amorphous Ga-Zn oxide (Ga:Zn = 2:1), Ga atom (with a share of the trapped electrons; neighbours O at 1.84, 1.86 and 2.03 Å; nearest metal Ga at 2.37 Å; 1.58 Å from the defect) at an O vacancy (charge 0; the missing O was bonded to 3 Ga; nearest metals Ga at 1.6 Å, Ga at 1.7 Å, Zn at 3.4 Å, Zn at 3.4 Å and Ga at 3.5 Å) by r²SCAN (remark: not checked against measurements; a learned potential made the glass; includes a lasting rearrangement of the glass; with the core hole its sign may differ) → initial-state chemical shift of the Ga 1s binding energy from its mean in the defect-free film 0.14 eV, Ga 1s binding energy shift without final-state effects, relative to the same atom in the absence of the defect 0.14 eV
amorphous phase of In-Ga-Zn-O with 1:1:2 cation stoichiometry, Ga atom (bonded to 4 O; 3.39 Å from the defect) at interstitial H (charge -1; as H on metal; nearest metals Zn at 1.7 Å, In at 2.0 Å, In at 2.8 Å, Zn at 3.1 Å and Ga at 3.4 Å) by r²SCAN (remark: not checked against measurements; a learned potential made the glass; usually not the lowest form at this charge; without the cell's charged background, about 0.2 eV higher per unit of positive charge; with the core hole its sign may differ) → initial-state chemical shift of the Ga 1s binding energy from its mean in the defect-free film -0.40 eV, Ga 1s binding energy shift without final-state effects, relative to the same atom in the absence of the defect -0.01 eV
amorphous oxide of In and Ga in the atomic ratio 1:1, Ga atom (bonded to 4 O; 3.17 Å from the defect) at an O vacancy (charge +2; the missing O was bonded to 3 In and 1 Ga; nearest metals In at 2.4 Å, In at 2.5 Å, Ga at 2.7 Å, In at 2.7 Å and Ga at 3.2 Å) by r²SCAN (remark: not checked against measurements; a learned potential made the glass; the structure isn't a minimum in HSE06; without the cell's charged background, about 0.2 eV higher per unit of positive charge; with the core hole its sign may differ) → initial-state chemical shift of the Ga 1s binding energy from its mean in the defect-free film 0.66 eV, Ga 1s binding energy shift without final-state effects, relative to the same atom in the absence of the defect 0.06 eV
amorphous phase of In-Ga-Zn-O with 1:4:1 cation stoichiometry, Ga atom (bonded to 4 O; 3.13 Å from the defect) at interstitial H (charge +1; as a hydroxyl; nearest metals Ga at 2.4 Å, Ga at 2.4 Å, Ga at 2.7 Å, In at 3.1 Å and Ga at 3.1 Å) by r²SCAN (remark: not checked against measurements; a learned potential made the glass; without the cell's charged background, about 0.2 eV higher per unit of positive charge; with the core hole its sign may differ) → initial-state chemical shift of the Ga 1s binding energy from its mean in the defect-free film 0.24 eV, Ga 1s binding energy shift without final-state effects, relative to the same atom in the absence of the defect 0.14 eV
amorphous phase of In-Ga-Zn-O with 3:1:1 cation stoichiometry, Ga atom (bonded to 4 O; 3.35 Å from the defect) at interstitial H (charge -1; as H on metal; nearest metals In at 1.8 Å, In at 1.9 Å, In at 3.1 Å, In at 3.3 Å and Ga at 3.4 Å) by r²SCAN (remark: not checked against measurements; a learned potential made the glass; usually not the lowest form at this charge; without the cell's charged background, about 0.2 eV higher per unit of positive charge; with the core hole its sign may differ) → initial-state chemical shift of the Ga 1s binding energy from its mean in the defect-free film -0.28 eV, Ga 1s binding energy shift without final-state effects, relative to the same atom in the absence of the defect -0.10 eV
amorphous oxide of Ga and Zn in the atomic ratio 1:1, Ga atom (neighbours O at 1.82, 1.83, 1.85 and 1.88 Å; nearest metal Zn at 2.83 Å), quenched structure 7, no defects by r²SCAN (remark: not checked against measurements; a learned potential made the glass) → initial-state chemical shift of the Ga 1s binding energy from its mean in the defect-free film 0.02 eV
amorphous In-Ga oxide (In:Ga = 1:2), Ga atom (bonded to 5 O; 3.76 Å from the defect) at interstitial H (charge -1; as a hydroxyl; nearest metals Ga at 2.4 Å, Ga at 2.5 Å, Ga at 2.5 Å, In at 2.9 Å and Ga at 3.2 Å) by r²SCAN (remark: not checked against measurements; a learned potential made the glass; metals trap two of the electrons, and in HSE06 such forms are almost never as stable as charge +1; without the cell's charged background, about 0.2 eV higher per unit of positive charge; with the core hole its sign may differ) → initial-state chemical shift of the Ga 1s binding energy from its mean in the defect-free film -0.17 eV, Ga 1s binding energy shift without final-state effects, relative to the same atom in the absence of the defect -0.04 eV
amorphous Ga2O3, Ga atom (bonded to 5 O; 2.92 Å from the defect) at an O vacancy holding one H (charge -1; as H on metal; the missing O was bonded to 3 Ga; nearest metals Ga at 1.5 Å, Ga at 1.7 Å, Ga at 2.0 Å, Ga at 3.1 Å and Ga at 3.3 Å) by r²SCAN (remark: not checked against measurements; a learned potential made the glass; metals trap two of the electrons; without the cell's charged background, about 0.2 eV higher per unit of positive charge; with the core hole its sign may differ) → initial-state chemical shift of the Ga 1s binding energy from its mean in the defect-free film 0.14 eV, Ga 1s binding energy shift without final-state effects, relative to the same atom in the absence of the defect -0.03 eV
amorphous phase of In-Ga-Zn-O with 1:1:4 cation stoichiometry, Ga atom (bonded to 4 O; 2.94 Å from the defect) at an O vacancy (charge +2; the missing O was bonded to 1 Ga and 2 Zn; nearest metals Zn at 2.1 Å, Zn at 2.3 Å, Ga at 2.9 Å, Zn at 3.1 Å and Zn at 3.2 Å) by r²SCAN (remark: not checked against measurements; a learned potential made the glass; without the cell's charged background, about 0.2 eV higher per unit of positive charge; with the core hole its sign may differ) → initial-state chemical shift of the Ga 1s binding energy from its mean in the defect-free film 0.78 eV, Ga 1s binding energy shift without final-state effects, relative to the same atom in the absence of the defect 0.61 eV
amorphous Ga-Zn oxide (Ga:Zn = 5:1), Ga atom (bonded to 5 O; to 6 O without the defect; 3.96 Å from the defect) at an O vacancy (charge 0; the missing O was bonded to 2 Ga and 1 Zn; nearest metals Zn at 1.6 Å, Ga at 1.7 Å, Ga at 1.7 Å, Ga at 3.2 Å and Ga at 3.7 Å) by r²SCAN (remark: not checked against measurements; a learned potential made the glass; with the core hole its sign may differ) → initial-state chemical shift of the Ga 1s binding energy from its mean in the defect-free film -0.33 eV, Ga 1s binding energy shift without final-state effects, relative to the same atom in the absence of the defect -0.03 eV
amorphous oxide of In and Ga in the atomic ratio 2:1, Ga atom (bonded to 5 O; 3.66 Å from the defect) at an O vacancy (charge 0; the missing O was bonded to 2 In and 1 Ga; nearest metals Ga at 1.6 Å, In at 1.9 Å, In at 2.6 Å, Ga at 3.1 Å and In at 3.6 Å) by r²SCAN (remark: not checked against measurements; a learned potential made the glass; with the core hole its sign may differ) → initial-state chemical shift of the Ga 1s binding energy from its mean in the defect-free film 0.21 eV, Ga 1s binding energy shift without final-state effects, relative to the same atom in the absence of the defect 0.00 eV
amorphous In-Ga-Zn oxide (In:Ga:Zn = 3:2:1), Ga atom (bonded to 4 O; 3.90 Å from the defect) at interstitial H (charge -1; as a hydroxyl; nearest metals Ga at 2.6 Å, Ga at 2.6 Å, In at 2.6 Å, Ga at 2.6 Å and In at 2.7 Å) by r²SCAN (remark: not checked against measurements; a learned potential made the glass; it may ionize in a larger cell; metals trap two of the electrons, and in HSE06 such forms are almost never as stable as charge +1; without the cell's charged background, about 0.2 eV higher per unit of positive charge; with the core hole its sign may differ) → initial-state chemical shift of the Ga 1s binding energy from its mean in the defect-free film 0.20 eV, Ga 1s binding energy shift without final-state effects, relative to the same atom in the absence of the defect 0.04 eV
amorphous oxide of In and Ga in the atomic ratio 1:5, Ga atom (bonded to 5 O; 3.19 Å from the defect) at an O vacancy with one H 3.0 Å away (charge -1; as H on metal; the missing O was bonded to 3 Ga; the metals nearest to the vacant site are Ga at 1.4 Å, Ga at 1.7 Å, Ga at 2.2 Å, Ga at 3.5 Å and Ga at 3.5 Å) by r²SCAN (remark: not checked against measurements; a learned potential made the glass; metals trap two of the electrons, and in HSE06 such forms are almost never as stable as charge +1; includes a lasting rearrangement of the glass; without the cell's charged background, about 0.2 eV higher per unit of positive charge; with the core hole its sign may differ) → initial-state chemical shift of the Ga 1s binding energy from its mean in the defect-free film -0.53 eV, Ga 1s binding energy shift without final-state effects, relative to the same atom in the absence of the defect -0.04 eV
amorphous oxide of Ga and Zn in the atomic ratio 1:2, Ga atom (bonded to 4 O; 3.06 Å from the defect) at an O vacancy (charge +2; the missing O was bonded to 3 Zn; nearest metals Zn at 1.8 Å, Zn at 1.9 Å, Ga at 3.0 Å, Ga at 3.1 Å and Ga at 3.2 Å) by r²SCAN (remark: not checked against measurements; a learned potential made the glass; includes a lasting rearrangement of the glass; without the cell's charged background, about 0.2 eV higher per unit of positive charge; with the core hole its sign may differ) → initial-state chemical shift of the Ga 1s binding energy from its mean in the defect-free film -0.21 eV, Ga 1s binding energy shift without final-state effects, relative to the same atom in the absence of the defect 0.17 eV
amorphous phase of In-Ga-Zn-O with 1:3:2 cation stoichiometry, Ga atom (with a share of the trapped electrons; neighbours O at 1.84, 1.85 and 1.90 Å; nearest metal Ga at 2.66 Å; 1.54 Å from the defect) at an O vacancy (charge 0; the missing O was bonded to 2 Ga and 1 Zn; nearest metals Ga at 1.5 Å, Ga at 1.6 Å, Zn at 1.9 Å, Ga at 3.5 Å and Zn at 3.5 Å) by r²SCAN (remark: not checked against measurements; a learned potential made the glass; with the core hole its sign may differ) → initial-state chemical shift of the Ga 1s binding energy from its mean in the defect-free film 0.40 eV, Ga 1s binding energy shift without final-state effects, relative to the same atom in the absence of the defect 0.46 eV
amorphous phase of In-Ga-Zn-O with 2:1:3 cation stoichiometry, Ga atom (bonded to 4 O; 2.98 Å from the defect) at interstitial H (charge +1; as a hydroxyl; nearest metals Zn at 2.4 Å, In at 2.5 Å, Zn at 2.7 Å, In at 2.7 Å and Ga at 3.0 Å) by r²SCAN (remark: not checked against measurements; a learned potential made the glass; includes a lasting rearrangement of the glass; without the cell's charged background, about 0.2 eV higher per unit of positive charge; with the core hole its sign may differ) → initial-state chemical shift of the Ga 1s binding energy from its mean in the defect-free film 0.11 eV, Ga 1s binding energy shift without final-state effects, relative to the same atom in the absence of the defect -0.01 eV
amorphous Ga-Zn oxide (Ga:Zn = 1:5), Ga atom (bonded to 4 O and 1 H; to 4 O without the defect; 1.72 Å from the defect) at interstitial H (charge -1; as H on metal; nearest metals Zn at 1.6 Å, Ga at 1.7 Å, Ga at 3.1 Å, Zn at 3.2 Å and Zn at 3.4 Å) by r²SCAN (remark: not checked against measurements; a learned potential made the glass; usually not the lowest form at this charge; without the cell's charged background, about 0.2 eV higher per unit of positive charge; with the core hole its sign may differ) → initial-state chemical shift of the Ga 1s binding energy from its mean in the defect-free film -0.07 eV, Ga 1s binding energy shift without final-state effects, relative to the same atom in the absence of the defect -0.23 eV
amorphous phase of In-Ga-Zn-O with 10:1:1 cation stoichiometry, Ga atom (bonded to 4 O; 3.79 Å from the defect) at an O vacancy with one H 2.5 Å away (charge -1; as H on metal; the missing O was bonded to 2 In and 1 Ga; the metals nearest to the vacant site are In at 1.4 Å, Ga at 1.6 Å, In at 2.2 Å, In at 3.2 Å and In at 3.5 Å) by r²SCAN (remark: not checked against measurements; a learned potential made the glass; metals trap two of the electrons, and in HSE06 such forms are almost never as stable as charge +1; without the cell's charged background, about 0.2 eV higher per unit of positive charge; with the core hole its sign may differ) → initial-state chemical shift of the Ga 1s binding energy from its mean in the defect-free film 0.16 eV, Ga 1s binding energy shift without final-state effects, relative to the same atom in the absence of the defect -0.16 eV
amorphous In-Ga-Zn oxide (In:Ga:Zn = 1:3:6), Ga atom (bonded to 5 O; 3.42 Å from the defect) at an O vacancy holding two H (charge 0; as two H on metals; the missing O was bonded to 4 Zn; nearest metals Zn at 1.8 Å, Zn at 2.1 Å, Zn at 2.4 Å, Zn at 2.8 Å and Ga at 3.4 Å) by r²SCAN (remark: not checked against measurements; a learned potential made the glass; with the core hole its sign may differ) → initial-state chemical shift of the Ga 1s binding energy from its mean in the defect-free film -0.08 eV, Ga 1s binding energy shift without final-state effects, relative to the same atom in the absence of the defect 0.12 eV
amorphous InGaZnO4 of low density (5.24 g/cm³), Ga atom (bonded to 4 O; to 5 O without the defect; 2.64 Å from the defect) at interstitial H (charge +1; as a hydroxyl; nearest metals Ga at 2.4 Å, Ga at 2.6 Å, In at 2.8 Å, In at 3.1 Å and Zn at 3.3 Å) by r²SCAN (remark: not checked against measurements; a learned potential made the glass; includes a lasting rearrangement of the glass; without the cell's charged background, about 0.2 eV higher per unit of positive charge; with the core hole its sign may differ) → initial-state chemical shift of the Ga 1s binding energy from its mean in the defect-free film -0.17 eV, Ga 1s binding energy shift without final-state effects, relative to the same atom in the absence of the defect 0.09 eV
amorphous phase of In-Ga-Zn-O with 2:3:1 cation stoichiometry, Ga atom (bonded to 4 O; 2.95 Å from the defect) at an O vacancy holding two H (charge 0; as two H on metals; the missing O was bonded to 2 In and 1 Ga; nearest metals Ga at 1.8 Å, In at 2.1 Å, In at 2.5 Å, Ga at 3.0 Å and Zn at 3.0 Å) by r²SCAN (remark: not checked against measurements; a learned potential made the glass; with the core hole its sign may differ) → initial-state chemical shift of the Ga 1s binding energy from its mean in the defect-free film 0.10 eV, Ga 1s binding energy shift without final-state effects, relative to the same atom in the absence of the defect 0.17 eV
amorphous phase of In-Ga-Zn-O with 5:1:6 cation stoichiometry, Ga atom (neighbours O at 1.83, 1.85, 1.86 and 1.90 Å; nearest metal Zn at 2.72 Å), quenched structure 5, no defects by r²SCAN (remark: not checked against measurements; a learned potential made the glass) → initial-state chemical shift of the Ga 1s binding energy from its mean in the defect-free film 0.39 eV